Calculated properties

* tetragonal ScMn3Pt12 in P4/mmm: DFT (r2SCAN) field gradient Vzz (Sc) -0.14 ×10²¹ V/m², field gradient's asymmetry (Sc) 0.00, quadrupole coupling size (Sc) 0.763 MHz, highest NQR line (Sc) 0.163 MHz
* BaCu2Ga2 in C2/c: DFT (r2SCAN) field gradient Vzz (Ba) -3.26 ×10²¹ V/m², field gradient's asymmetry (Ba) 0.93, quadrupole coupling size (Ba) 18.6 MHz, highest NQR line (Ba) 10.6 MHz, field gradient Vzz (Cu) 5.00 ×10²¹ V/m², field gradient's asymmetry (Cu) 0.86
* monoclinic Rb3BiCd2O6 in C2/m: DFT (r2SCAN) field gradient Vzz (Bi) 7.17 ×10²¹ V/m², field gradient's asymmetry (Bi) 0.03, quadrupole coupling size (Bi) 73.2 MHz, highest NQR line (Bi) 12.2 MHz, field gradient Vzz (Cd) 7.75 ×10²¹ V/m², field gradient's asymmetry (Cd) 0.21
* MgAs2I8 in P-1: r²SCAN+rVV10 field gradient Vzz (Mg) -0.71 ×10²¹ V/m², field gradient's asymmetry (Mg) 0.85, quadrupole coupling size (Mg) 3.44 MHz, highest NQR line (Mg) 0.932 MHz, field gradient Vzz (As) -9.03 ×10²¹ V/m², field gradient's asymmetry (As) 0.54
* monoclinic Zr4Co3Rh in Pm: DFT (r2SCAN) field gradient Vzz (Rh) -5.90 ×10²¹ V/m², field gradient's asymmetry (Rh) 0.93
* rhombohedral RbTlGa2Cl8 in R-3: r²SCAN+rVV10 field gradient Vzz (Ga) -0.89 ×10²¹ V/m², field gradient's asymmetry (Ga) 0.00, quadrupole coupling size (Ga) 3.69 MHz, highest NQR line (Ga) 1.85 MHz
* Zr2Ta3Fe in R-3m: DFT (r2SCAN) field gradient Vzz (Zr) -2.90 ×10²¹ V/m², field gradient's asymmetry (Zr) 0.00, quadrupole coupling size (Zr) 12.4 MHz, highest NQR line (Zr) 3.71 MHz, field gradient Vzz (Ta) 7.29 ×10²¹ V/m², field gradient's asymmetry (Ta) 0.91
* cubic Cr3Pt in Pm-3n: DFT (r2SCAN) field gradient Vzz (Cr) 3.66 ×10²¹ V/m², field gradient's asymmetry (Cr) 0.04, quadrupole coupling size (Cr) 13.3 MHz, highest NQR line (Cr) 6.63 MHz
* rhombohedral BaPtCu2 in R3m: DFT (r2SCAN) field gradient Vzz (Ba) -15.8 ×10²¹ V/m², field gradient's asymmetry (Ba) 0.00, quadrupole coupling size (Ba) 90.0 MHz, highest NQR line (Ba) 45.0 MHz
* junitoite (CaZn2Si2O7·H2O): DFT (r2SCAN) field gradient Vzz (Si) 2.50 ×10²¹ V/m², field gradient's asymmetry (Si) 0.17
* Co2NiRh in I-4m2: DFT (r2SCAN) field gradient Vzz (Ni) -0.05 ×10²¹ V/m², field gradient's asymmetry (Ni) 0.00, quadrupole coupling size (Ni) 0.192 MHz, highest NQR line (Ni) 0.096 MHz, field gradient Vzz (Rh) 0.06 ×10²¹ V/m², field gradient's asymmetry (Rh) 0.00
* BaYCu2O5 in P4/mmm: DFT (r2SCAN) field gradient Vzz (Cu) -3.47 ×10²¹ V/m², field gradient's asymmetry (Cu) 0.00, quadrupole coupling size (Cu) 18.5 MHz, highest NQR line (Cu) 9.23 MHz